DFT results

GGA-PBEsol run on titanium tantalum niobium carbide (TiTa4NbC6) (space group P3m1), +0.8% uniaxial strain along [0001] finished: unit-cell edge length a = 3.123 Å, unit cell dimension c = 15.42 Å, density ρ = 11.94 g/cm^3, ⟨dNN⟩ = 2.209 Å, shortest bond length from Ta to its first coordination sphere = 2.207 Å, longest Ta bond length in the first coordination shell = 2.225 Å
PBE+D3 run on MgZnNF (space group P-6m2) finished: cell volume per atom = 12.2 Å³ per atom
GGA-PBEsol run on ZrCo6Ge3Si3 (space group P-6m2), -1% biaxial strain in the (0001) plane finished: unit-cell edge length a = 4.869 Å, unit cell dimension c = 7.649 Å, density ρ = 7.897 g/cm^3, ⟨dNN⟩ = 2.381 Å, shortest bond length from Co to its first coordination sphere = 2.339 Å, longest Co bond length in the first coordination shell = 2.527 Å
HSE06@PBE run on ordered Cd0.25Zn0.75Se0.5Te0.5 (space group Pm), at 1 GPa finished: calculated electronic band gap = 1.44 eV
r²SCAN+rVV10 run on tantalum tungsten molybdenum sulfide (TaW2MoS8) (space group Pmm2) finished: density ρ = 6.778 g/cm^3, ⟨dNN⟩ = 2.417 Å, unit-cell edge length a = 3.218 Å, b lattice parameter = 12.30 Å, unit cell dimension c = 5.575 Å, average nearest-neighbor distance at the 3-coordinate S site = 2.421 Å
SevenNet-l3i5+D3(BJ) (machine-learned potential) run on As3Ga2AlN6 (space group Cm) finished: G_Hill = 40.01 GPa, isotropic Young's modulus in the Voigt–Reuss–Hill (VRH) scheme = 105.1 GPa, polycrystalline Poisson's ratio ν (Hill average) = 0.314, speed of sound (longitudinal, polycrystalline) = 5.460 km/s, transverse acoustic velocity vT in polycrystalline form = 2.844 km/s, elastic-constant Debye temperature TD = 399.9 K
PBE+D3(BJ) run on zirconium tin selenide (ZrSn3Se8) (space group P-3m1), +1.5% uniaxial strain along [1-100] finished: strain energy = 1.241 meV per atom, uniaxial stress (+ tensile, − compressive) = 1.128 GPa
PET-OMat-S (machine-learned potential) run on Hf2CN (space group Cm) finished: enthalpy of formation = -1.47 eV/atom